compound  case  method  remark  result
gadolinium-doped wurtzite Al<sub>0.75</sub>Sc<sub>0.25</sub>N (8.33% of cation sites)  stress-free, one quasi-random Al32Sc12Gd4N48 cell, lowest unconstrained path found for polarization reversal in 48 formula units  LDA  not checked against measurements  ferroelectric switching energy barrier 63.8 meV per formula unit
(001) face of silicon (2×1 structure, rest of the surface covered with H)  band of the bend of CH bonded to C and Si (the 2nd highest in wavenumber of 3 such; one mode per cell) at the reacting site after the step C2H2(g) → C2H2* (at the two atoms of one dimer (bare Si and bare Si)), 2.4 nm² cell  PBEsol  not checked against measurements; the product may have lower forms  infrared intensity I<sub>⊥</sub> (per cell, field perpendicular to the surface plane) 0.0 km/mol